Simulation summary

K<sub>2</sub>CdSiTe<sub>4</sub> in I-42m, No. 121 by r²SCAN → volume 33.7 Å³ per atom
BiSbTe<sub>3</sub> in C2/m, No. 12 by HSE06+D3 → density 7.038 g/cm³, mean distance to the nearest neighbour 2.868 Å, lattice constant a 15.38 Å, lattice constant b 4.257 Å, lattice constant c 10.34 Å, β of the conventional cell 95.67 °
Cs3RbOI2 in Immm, +1% biaxial strain in the (001) plane by PBE0 → calculated smallest direct gap 2.715 eV
UPt2Al3 in P6/mmm by HSE (remark: not the ground state; doubtful) → formation energy -1.08 eV per atom